DFT results

Within r2SCAN+rVV10, the Nb-Ni compound Nb<sub>2</sub>Ni<sub>3</sub> (C2/m, no. 12) is found to have a DOS near E<sub>F</sub> (about ±0.4 eV) of 0.941 states/eV per atom.

Within HSE06, a neutral gallium-on-arsenic antisite defect (site 4 of 4) in Ga<sub>7</sub>P<sub>2</sub>As<sub>4</sub>Sb (Cm, no. 8) (42-atom cell, from the pure elements) (remark: doubtful: it includes the strain energy of another functional's geometry) is found to have a ΔE<sub>f</sub> of 2.6 eV.

Zn substituting for Pd (next to 6 Ag, 2 In and 3 Ni) in PdNiAgIn2 (P3m1) (1 in 6) was studied in r2SCAN, where its energy of substitution equals 0.2 eV.

Within HSE06, a neutral native sulfur interstitial in potassium silver cadmium sulfide (KAgCdS<sub>2</sub>) (P2/c, no. 13) (30-atom cell) is found to have a maximum change in position of a host atom of 1.069 Å.

A (010) slab of Nb-W-Mo compound NbW<sub>4</sub>Mo (Amm2, no. 38) (7.9 Å film) was studied in HSE06, where its DOS near E<sub>F</sub> (about ±0.2 eV) equals 0.588 states/eV per atom.

Zinc-site mercury in Zn<sub>2</sub>InPN<sub>4</sub> (Pmn2<sub>1</sub>, no. 31) (1 in 8) was studied in DSH, where its theoretical largest gap near E<sub>F</sub> equals 2.861 eV and its theoretical energy of the lowest unoccupied state relative to the highest occupied state equals 2.861 eV.

Within HSE06, a neutral He interstitial in La3Te4 (I-43d) (28-atom cell, Te-rich) (remark: doubtful: it includes the strain energy of another functional's geometry) is found to have a ΔE<sub>f</sub> of 1.2 eV.

A 2D slab of CaOBr (C2/m, no. 12) (1 layer) was studied in r2SCAN+D3(BJ) (remark: doubtful), where its conduction-band effective mass equals 0.87 m0.

Within r2SCAN+D3(BJ)-ATM, a neutral native scandium interstitial in Sc<sub>2</sub>Ga<sub>2</sub>GeO<sub>8</sub> (C2/m, no. 12) (26-atom cell, from the pure elements) is found to have a ΔE<sub>f</sub> of -1.2 eV.

Within PBEsol, a neutral silicon-on-gold antisite defect (site 1 of 3) in strontium gold zinc silicide (Sr<sub>2</sub>Au<sub>4</sub>ZnSi<sub>3</sub>) (P-4m2, no. 115) (30-atom cell, from the pure elements) is found to have a ΔE<sub>f</sub> of 0.6 eV.

Cs<sub>2</sub>Mg<sub>2</sub>Zn<sub>6</sub>As<sub>3</sub>P<sub>3</sub> (C2, no. 5) was studied in PBEsol, where its E<sub>f</sub> equals -0.4 eV/atom.

Within r2SCAN-L, Ti<sub>8</sub>C<sub>5</sub>O<sub>3</sub> (R-3m, no. 166) is found to have a DOS near E<sub>F</sub> (about ±0.4 eV) of 0.371 states/eV per atom.